compound  space group  system  method  remark  surface formation energy [J/m^2]  lab value
Sc2Pd3PtGa2  Pmc21  (021) surface  DFT (r2SCAN)  -  1.50  -
triclinic Co₃NiAlSi₃(2 1̄ 0) surface  No. 1  spin-restricted  DFT (r2SCAN)  -  2.36  -
triclinic VAsO₅(0 1 0) surface  No. 1  -  DFT (r2SCAN)  may be polar  0.11  -
orthorhombic LiTaNb₂N₄(0 1 1) surface  No. 34  -  DFT (r2SCAN)  -  2.41  -
trigonal ScW₂Re₂C₄(011̄3) surface  No. 164  -  DFT (r2SCAN)  -  2.81  -
KTlHg2Te4  I-42m  (110) surface  r²SCAN+rVV10  -  0.30  -
Cu6B12O25  C2  (001) surface  DFT (r2SCAN)  may be polar  0.95  -
hexagonal Ta₂OsC(101̄2) surface  No. 194  -  DFT (r2SCAN)  -  2.63  -
rhombohedral MnS₂(0001) surface  No. 166  -  r²SCAN+rVV10  -  0.16  -
tetragonal CuAl₂PN₄(1 0 2) surface  No. 121  -  DFT (r2SCAN)  -  2.42  -
rhombohedral FeAlRh₂O₆(101̄7) surface  No. 146  -  r²SCAN+U  -  1.57  -
triclinic Sr₂Ca₂MnTiGe₂O₁₂(1 0 1̄) surface  No. 1  -  DFT (r2SCAN)  -  1.29  -
tetragonal Sc₃Hf₂Co₂Pd₄In₂Sb₃(0 0 1) surface  No. 119  -  r²SCAN+rVV10  -  1.52  -
monoclinic Al₂O₃(0 0 1) surface  No. 12  -  DFT (r2SCAN)  -  0.47  Al2O3 (phase not stated): mean surface energy 0.905 J/m² (polycrystal)
AgScS2  P3m1  (11-20) surface  DFT (r2SCAN)  -  0.63  -
hexagonal Ti₃Cr₃Ge₂Si(101̄1) surface  No. 189  -  DFT (r2SCAN)  -  2.15  -
Co3Ni4Pt  P4/mmm  (110) surface  DFT (LDA)  -  2.86  -
tetragonal PCl₅(1 1 1) surface  No. 129  -  r²SCAN+rVV10  -  0.17  -
trigonal YAl₂Si₂(011̄1) surface  No. 164  -  DFT (r2SCAN)  -  0.86  -
rhombohedral CdGaAsS(011̄5) surface  No. 160  -  DFT (r2SCAN)  may be polar  0.79  -
Ta2CoB2  Immm  (103) surface  DFT (r2SCAN)  -  3.52  -
cubic Mn₃Co₄Al(3 1 0) surface  No. 229  -  DFT (r2SCAN)  -  2.35  -
Nb3Mn3ZnSi2  Pnma  (010) surface  DFT (r2SCAN)  -  2.29  -
cubic Ti₄Fe₃Cu(2 1 1) surface  No. 229  -  DFT (r2SCAN)  -  2.31  -
rhombohedral MnTcO₃(112̄3) surface  No. 161  -  r²SCAN+U  may be polar  1.60  -
monoclinic Fe₂AsSe₃(1 1 0) surface  No. 6  -  DFT (r2SCAN)  -  0.66  -
YScVFe3  P63mc  (10-10) surface  DFT (r2SCAN)  -  1.52  -
hexagonal Lu₂Fe₉Ga(0001) surface  No. 187  -  DFT (r2SCAN)  -  1.73  -
orthorhombic Zr₂Rh₃Si₄(1 0 1) surface  No. 64  -  DFT (r2SCAN)  -  1.69  -
tetragonal Mg₂BiI(2 1 1) surface  No. 122  -  r²SCAN+rVV10  -  0.39  -
Fe13Si2  P-1  (012) surface  DFT (r2SCAN)  -  2.45  -
orthorhombic ZrTi₂Cr₃Ge₃(1 3 1) surface  No. 38  -  DFT (r2SCAN)  -  1.79  -